AsCu₄KTe (space group No. 160) was studied in r²SCAN, where its formation energy equals -0.2 eV/atom.